First-principles data

formula; system; method; remark; dissociation energy at 0 K [eV]
the gas-phase dissociation Ir(Me-amd)2⁻ → Ir(Me-amd) + Me-amd⁻; Me-amd: N,N'-dimethylacetamidinato; ωB97M-V//ωB97X-D3(BJ); "not checked against measurements; more diffuse functions might bind the anion more"; 3.35
gas-phase dissociation ZnMe(CH2SiMe3)⁺ → ZnMe⁺ + CH2SiMe3; -; ωB97M-V//ωB97X-D3(BJ); not checked against measurements; 2.03
the gas-phase dissociation Y(SH)⁺ → Y + SH⁺; -; ωB97M-V//ωB97X-D3(BJ); "not checked against measurements; an atom's spin-orbit lowering may be too small"; 7.84
gas-phase dissociation Si(SiCl3)⁺ (rearranged) → Si + SiCl3⁺; -; ωB97M-V//ωB97X-D3(BJ); not checked against measurements; 3.32
unimolecular dissociation pathway GeH3(NCO)⁻ → NCO⁻ + GeH3 in vacuum; -; ωB97M-V//ωB97X-D3(BJ); not checked against measurements; 0.65
reaction YS⁺(g) → Y(g) + S⁺(g); -; ωB97M-V//ωB97X-D3(BJ); "not checked against measurements; an atom's spin-orbit lowering may be too small"; 9.27
gas-phase dissociation NiCl2(NHMe2)⁺ (in loosely held pieces) → NiCl2 + HNMe2⁺; -; ωB97M-V//ωB97X-D3(BJ); "not checked against measurements; a ground state's spin is unsure"; 0.26
the gas-phase dissociation RuMeCl⁻ → RuMe⁻ + Cl; -; ωB97M-V//ωB97X-D3(BJ); "not checked against measurements; spin-contaminated"; 5.16
gas-phase dissociation Ru(allyl)Br(CO)2⁻ → RuBr(CO)2 + allyl⁻; -; ωB97M-V//ωB97X-D3(BJ); not checked against measurements; 3.84
the gas-phase dissociation ZrCl3(NC4H8)⁺ → ZrCl2(NC4H8)⁺ + Cl; ligand: pyrrolidino; ωB97M-V//ωB97X-D3(BJ); not checked against measurements; 3.47
gas-phase fragmentation of the MoClI⁻ anion to MoI⁻ and atomic chlorine; -; ωB97M-V//ωB97X-D3(BJ); not checked against measurements; 5.09
gas-phase reaction Fe(CO)3(NH3)⁻ → Fe(CO)3⁻ + NH3; -; ωB97M-V//ωB97X-D3(BJ); "not checked against measurements; spin-contaminated; a ground state's spin is unsure"; 0.29
gas-phase fragmentation of the RuF6⁻ anion to RuF5⁻ and atomic fluorine; -; ωB97M-V//ωB97X-D3(BJ); "not checked against measurements; far from the other functionals; a ground state's spin is unsure"; 3.72
gas-phase dissociation Te(SiMe3)Cl⁻ → Te(SiMe3)⁻ + Cl; -; ωB97M-V//ωB97X-D3(BJ); not checked against measurements; 2.20
dissociation of GaI⁻ into Ga⁻ and I in the gas phase; -; ωB97M-V//ωB97X-D3(BJ); "not checked against measurements; an atom's spin-orbit lowering may be too small"; 3.65
gas-phase dissociation ZrF4(OH2)⁺ (in loosely held pieces) → ZrF3(OH2) + F⁺; -; ωB97M-V//ωB97X-D3(BJ); "not checked against measurements; DFT may falsely share the charge between the ion's pieces"; 12.35
gas-phase dissociation SnCl4(py)⁻ → SnCl3(py) + Cl⁻; py: pyridine; ωB97M-V//ωB97X-D3(BJ); not checked against measurements; 1.86
gas-phase dissociation AcOMe⁻ (in loosely held pieces) → OAc + CH3⁻; parent molecule: methyl acetate; ωB97M-V//ωB97X-D3(BJ); "not checked against measurements; the ion is at best metastable"; 3.35
gas-phase fragmentation of TaO2F⁺ to O⁺ and neutral TaOF; -; ωB97M-V//ωB97X-D3(BJ); "not checked against measurements; spin-contaminated"; 9.90
gas-phase dissociation CuCp(PF3)⁺ → CuCp⁺ + PF3; -; ωB97M-V//ωB97X-D3(BJ); not checked against measurements; 1.43
the gas-phase dissociation PtCl⁺ → Pt + Cl⁺; -; ωB97M-V//ωB97X-D3(BJ); "not checked against measurements; includes a large, rough spin-orbit shift; a ground state's spin is unsure"; 6.82
gas-phase dissociation BMe3(AsH3)⁺ → BMe3⁺ + AsH3; -; ωB97M-V//ωB97X-D3(BJ); not checked against measurements; 0.81
gas-phase dissociation SiH2(OiPr)⁻ → SiH(OiPr) + H⁻; -; ωB97M-V//ωB97X-D3(BJ); not checked against measurements; 2.78
cleavage of free ZnCl2(NH3)⁺ into ZnCl2 and NH3 with the charge remaining on ZnCl2; -; ωB97M-V//ωB97X-D3(BJ); not checked against measurements; 2.67
gas-phase dissociation Et2S⁺ → CH3CH2SCH2CH2 + H⁺; parent molecule: diethyl sulfide; ωB97M-V//ωB97X-D3(BJ); not checked against measurements; 9.39
gas-phase dissociation ZnMePh⁺ → ZnPh⁺ + CH3; -; ωB97M-V//ωB97X-D3(BJ); not checked against measurements; 1.69
gas-phase dissociation HfCpH2⁻ → HfH2 + Cp⁻; -; ωB97M-V//ωB97X-D3(BJ); "not checked against measurements; a ground state's spin is unsure; spin-contaminated"; 3.35
the gas-phase dissociation CrF2⁻ → CrF⁻ + F; -; ωB97M-V//ωB97X-D3(BJ); not checked against measurements; 5.75
gas-phase dissociation GeCl2(NMe2)2⁻ → GeCl(NMe2)2 + Cl⁻; -; ωB97M-V//ωB97X-D3(BJ); not checked against measurements; 1.41
the gas-phase dissociation CHCl2Br⁻ (in loosely held pieces) → CHClBr⁻ + Cl; -; ωB97M-V//ωB97X-D3(BJ); not checked against measurements; 2.93
gas-phase dissociation Mo(NtBu)2(NMe2)2⁻ → Mo(NtBu)(NMe2)2⁻ + NtBu; -; ωB97M-V//ωB97X-D3(BJ); not checked against measurements; 4.58
the gas-phase dissociation TiCl4(PMe3)⁻ → TiCl3(PMe3)⁻ + Cl; -; ωB97M-V//ωB97X-D3(BJ); "not checked against measurements; far from the other functionals"; 4.17